First-principles data

When a random O atom in amorphous mixed oxide of indium, gallium and zinc in the atomic proportions 1:1:4 (non-defective) is calculated with LAK with a full core hole on r2SCAN geometries (remark: such values missed their lab check; a learned potential made the glass), the onset of the O K-edge absorption (where the cross-section reaches 0.25 Mb, with 1 eV broadening, calibrated to ZnO's measured peak, mean over 32 sites) is 532.05 eV, the onset of the O K-edge absorption (where the cross-section reaches 0.25 Mb, with 1 eV broadening, calibrated to ZnO's measured peak, lowest of 32 sites) is 531.20 eV, the onset of the O K-edge absorption (where the cross-section reaches 0.25 Mb, with 1 eV broadening, calibrated to ZnO's measured peak, highest of 32 sites) is 532.94 eV, the scatter (1σ) of the onset of the O K-edge absorption (over 32 sites) is 0.44 eV, the onset of the O K-edge absorption (where the cross-section reaches 0.25 Mb, with 1 eV broadening, calibrated to ZnO's measured peak, mean over the 6 sites where it's bonded to 1 Ga and 2 Zn) is 532.04 eV and the onset of the O K-edge absorption (where the cross-section reaches 0.25 Mb, with 1 eV broadening, calibrated to ZnO's measured peak, mean over the 4 sites where it's bonded to 1 Ga and 3 Zn) is 532.44 eV. We ran r2SCAN on H interstitial near the amorphous SiO$_{2}$/amorphous InGaZnO$_{4}$ interface (5.7 Å deep in the amorphous SiO$_{2}$ measured from interface #1, number of bonds: 1 to O for charge +1 e, 1 to Si for charge -1 e) (remark: one site in one model; shallow levels aren't counted; its depth differs with its charge) and found that its stable charge across the gap of amorphous InGaZnO4 is 1 e. We ran harmonic transition-state theory on RPBE//rev-vdW-DF2 on Cl abstraction from adsorbed cyclo[CH(SiCl$_{3}$)CHCHCHCH] giving adsorbed cyclo[CH(SiCl$_{2}$)CHCHCHCH] and adsorbed Cl on Si-terminated C54-TiSi$_{2}$(111) (remark: the reactant is unbound in this method, so this means little) and found that its log10 of the forward rate constant in s⁻¹ (200 °C) is 4.5, its log10 of the forward rate constant in s⁻¹ (300 °C) is 6.3 and its log10 of the forward rate constant in s⁻¹ (400 °C) is 7.5. When aluminum at the Σ9 (114)[1$\bar{1}$0] symmetric tilt grain boundary in fcc rhodium (A = 1.23 nm² per solute) is calculated with r2SCAN (remark: this method missed its lab check), the segregation energy from a substitutional site in bulk Rh (negative if bound) (most stable site) is -0.18 eV. We ran transition-state theory on rev-vdW-DF2//r2SCAN+rVV10 on ethanethiol adsorbed on bare Cu(111) (0.88 nm² cell, gas at 10 Pa) (remark: this method missed its lab check on desorption) and found that its log10 of the equilibrium fractional coverage by the intact molecule, ignoring reactions (250 °C) is -5.7. We ran r2SCAN+rVV10 on planar-constrained hexagonal h-AlN with 16.7% of the cations replaced by B (Al$_{40}$B$_{8}$N$_{48}$ SQS supercell, one configuration, coherent with wurtzite (0001) at -2% biaxial strain) and found that its effective coordination number of Al is 3.5, its mean bond length of Al is 1.808 Å, its effective coordination number of B is 3.0, its mean bond length of B is 1.469 Å, its effective coordination number of N is 2.8 and its mean bond length of N is 1.691 Å. When the aqueous cleavage of the Zn-O bond of Zn(OH)(H2O)2-OSn(OH)3 (a cluster model of an oxide of In, Ga, Zn or Sn, such as IGZO or ITO) by HCl (3 further explicit waters, etchant at 1 mol/L, its parts already together, a path on which the metal first binds the new group) is calculated with PBE0-D3(BJ)/SMD//B3LYP-D4 (remark: this method missed its lab check; the change with temperature is unreliable; the metal has fewer neighbors than in many solids, so may react far more easily than its film; the metal may hold too few waters; ωB97M-V's barriers on metals are below measured ones; forms with a further bridge, which can be much lower, were left out), the log10 of the Eyring rate per bond in s⁻¹ (80 °C, 1 mol/L of preassociated etchant) is 8.8. When the reaction Al(CH3)* → Al* + CH3* on Al/Ni-terminated NiAl(110) precovered with 12.8 Al per nm² (lateral cell area: 0.94 nm²) is calculated with harmonic transition-state theory on rev-vdW-DF2 (remark: this method missed its lab check on clean surfaces' barriers), the log10 of the forward rate constant in s⁻¹ (200 °C) is 5.3, the log10 of the forward rate constant in s⁻¹ (300 °C) is 6.5 and the log10 of the forward rate constant in s⁻¹ (400 °C) is 7.3.